{"formula": "tetragonal tungsten silicide (WSi₂)", "sg": "I4/mmm, no. 139", "case": "Si excess of 0.2 at.%", "xc": "r2SCAN + dilute-defect thermodynamics", "remark": "this method missed its lab check on diffusion in compounds; uses lower magnetic states in which it wasn't relaxed; may not be converged with the cell's size", "effective activation energy at 300 °C of diffusion by the W antisite-vacancy pair, formation plus migration (in the basal plane) [eV]": 10.67}